| crystal | space group | case | observed | method | remark | result |
|---|---|---|---|---|---|---|
| trigonal Mg3 P2 | P-3m1, no. 164 | - | Mg3 P2 (Ia-3): band gap = 1.6 eV (approximate value), density = 2.055 g/cm³ | r²SCANh | - | calculated least direct gap 3.00 eV; density 2.31 g/cm³; energy above competing phases 38 meV/atom |
| orthorhombic O8 Sn3 Ti1 | Cmmm, no. 65 | temperature: 300 | - | r²SCAN | - | lattice thermal conductivity in its best direction at 300 K by the Boltzmann equation in r2SCAN 26.94 W/(m K); mean lattice thermal conductivity with one isotope of each element at 300 K by the Boltzmann equation in r2SCAN 23.17 W/(m K); share of the heat-carrying phonons' scattering that is by four-phonon collisions at 300 K by the Boltzmann equation in r2SCAN 4.0 %; free path beyond which half of the heat is carried at 300 K by the Boltzmann equation in r2SCAN 57.8 nm; lattice thermal conductivity along a at 300 K by the Boltzmann equation in r2SCAN 18.65 W/(m K); lattice thermal conductivity along b at 300 K by the Boltzmann equation in r2SCAN 22.07 W/(m K) |
| KNaTaWO6 | R3m | - | - | r²SCAN | - | phonon-limited resistivity at 300 K along the best direction in r2SCAN 18.05 μΩ cm; ratio of the highest to the lowest resistivity by direction in r2SCAN 2.70; phonon-limited resistivity at 77 K by Ziman's formula in r2SCAN 1.51 μΩ cm; rise of the phonon-limited resistivity with temperature at 300 K in r2SCAN 0.490 % per K; Drude lifetime of the electrons at 300 K in r2SCAN 19.6 fs; plasma energy in r2SCAN 3.31 eV |
| cubic Mg2 O4 Ti1 | Fd-3m, no. 227 | temperature: 300 | - | Boltzmann equation in PET-MAD, on a structure that the potential relaxed and DFT didn't | - | mean lattice thermal conductivity at 300 K by the Boltzmann equation in a learned potential 27.78 W/(m K); lattice thermal conductivity in its best direction at 300 K by the Boltzmann equation in a learned potential 27.78 W/(m K); lattice thermal conductivity in its worst direction at 300 K by the Boltzmann equation in a learned potential 27.78 W/(m K); ratio of the best direction's lattice thermal conductivity to the worst's at 300 K by the Boltzmann equation in a learned potential 1.00; mean lattice thermal conductivity with one isotope of each element at 300 K by the Boltzmann equation in a learned potential 28.48 W/(m K); mean width of the phonons, as a share of their frequency, at 300 K by the Boltzmann equation in a learned potential 0.94 % |
| orthorhombic As1 Ba3 N1 | Pnma, no. 62 | - | - | HSE | - | calculated least direct gap 1.07 eV |
| tetragonal Co4 Mn1 Y1 | I-4m2, no. 119 | - | - | r²SCAN | - | formation energy -0.12 eV/atom |
| Sn6As7P | C2 | temperature: 900, bands: hse06, carriers: holes, doping: 19 | - | phonons at Γ and the response to a field (r²SCAN+rVV10) | - | static permittivity, as AMSET was given it 17.1; polar phonon's effective energy 26 meV |
| tetragonal Cu1 Dy1 Ni1 Si2 | I-4m2, no. 119 | - | - | r²SCAN | 4f moments left out | net magnetic moment 0.00 μB/atom |
| hexagonal Ca1 Os4 Y1 | P63mc, no. 186 | - | - | a learned potential, on a structure that the potential relaxed and DFT didn't | - | volume by a learned potential, on a structure that it relaxed and DFT didn't 17.71 Å³ per atom; formation energy by a learned potential, on a structure that it relaxed and DFT didn't -0.073 eV per atom; energy above rivals by a learned potential, on a structure that it relaxed and DFT didn't 85 meV per atom |
| InAlO3 | Pna21 | - | - | HSE | - | calculated band gap 4.12 eV |
| tetragonal Al2 Cu1 Na1 Te4 | I-42m, no. 121 | - | - | DD-r²SCANH with spin-orbit coupling | - | calculated band gap 1.80 eV |
| triclinic ordered KCdWTe2Br1.5Cl1.5 | P-1, no. 2 | - | - | r²SCAN+rVV10 | - | net magnetic moment 0.00 μB/atom |
| monoclinic O6 Sc5 | C2/m, no. 12 | - | - | r²SCAN | - | least plasma energy over polarisations 4.08 eV; ratio of the second-greatest to the greatest of the three principal plasma energies 0.89; share of sunlight that a flat surface absorbs 32 %; transmittance of daylight through a film 10 nm thick 81 %; plasmonic quality −ε1/ε2 at 633 nm 2.36; reflectance at 633 nm 75 % |
| orthorhombic Ag | Cmcm, no. 63 | - | - | r²SCAN | - | net magnetic moment 0.00 μB/atom |
| orthorhombic Cl4 Hg1 K2 | Pbam, no. 55 | - | - | r²SCAN | - | electronic permittivity by r2SCAN 2.89 |
| Sr2Ca3Si5 | Cmcm | (010) surface | - | r²SCAN | - | work function 1.76 eV |